| compound | space group | method | computed smallest direct gap [eV] |
|---|---|---|---|
| Be2CuGaS4 | I-42m | evGW0@PBEsol | 3.539 |